[mTASK] NbBrCl (P3m1): density of states N(E) averaged over approximately E_F ± 0.2 eV = 0.407 states/eV per atom, average v_F = 5.887 10⁵ m/s